DFT results

| Crystal | Symmetry | Case | Method | Result |
|---|---|---|---|---|
| Co2B | I4/mcm | Se substituting for B, 1 out of 8 | DFT-PBE | energy of substitution 2.86 eV |
| HfSTe | P3m1 | free-standing 2D crystal, 2 layers thick | DFT-PBE | density of electronic states g(E) within roughly 0.2 eV on either side of the Fermi level 0.209 states/eV per atom |